Computed values

formula	symmetry	case	method	result
NbCo₂B₄(112) surface	Immm	no spin	r2SCAN meta-GGA	surface energy 2.54 J/m²
YSc₃O₆	Ia-3	-	SCAN	volume 12.6 Å³ per atom
Mg2ZnS3	Cc	-	HSEsol	formation energy -1.36 eV per atom
Cu₆TiMoSe₈	P-42m	-	r2SCAN meta-GGA	bulk modulus 39 GPa
SrBiO₃	P2₁/c	B in an interstitial position (Bᵢ)	r2SCAN meta-GGA	binding energy of one added B atom 3.67 eV; volume that one added B atom takes up 32.2 Å³; change of the cell's net moment with one B atom added 0.99 μB
orthorhombic CaMnO₃	-	ion: H, by: interstitial, directions: 1	a learned potential (on structures that it relaxed and DFT didn't)	migration barrier for interstitial H along the easiest path, by a learned potential 0.528 eV
Cs₂Sr₃Cl₈	C2/m	-	r2SCAN+rVV10	lowest optical vibration at Γ 33 cm⁻¹; highest vibration at Γ, with the longitudinal shift 239 cm⁻¹
CuHf7Zr8O32	I-42m	-	r2SCAN meta-GGA	formation energy -3.48 eV per atom
HfRhSi	Pnma	-	DFT (PBEsol)	density 11.13 g/cm³; energy above competing phases -64 meV/atom; states at Fermi level 0.68 per eV per atom
Zr4Pt2N	Fd-3m	(111) surface	r2SCAN meta-GGA	adsorption energy of whole H2O in r2SCAN -1.18 eV
Dy₂Fe₁₄Al₃(11-20) surface	R-3m	-	r2SCAN meta-GGA	surface energy 1.87 J/m²
In₅Bi₃	I4/mcm	-	DFT-LDA	formation energy 0.02 eV per atom
HoRh2Sn	I4/mmm	(112) surface	the study of adsorption in HSE06 (starting from r2SCAN's structures)	adsorption energy of H by HSE06 -0.67 eV; adsorption energy of S by HSE06 -1.778 eV; adsorption energy of H less that of S by HSE06 1.11 eV
Zn₁₆Ti₁₆O₄₇Se	P1	-	r2SCANh	calculated band gap 3.04 eV
cubic Ti₂C(111) surface	-	slab: large	RPBE	adsorption energy of Cl by RPBE -2.85 eV
HfZrC	C2/m	-	r2SCAN meta-GGA	net magnetic moment 0.00 μB per atom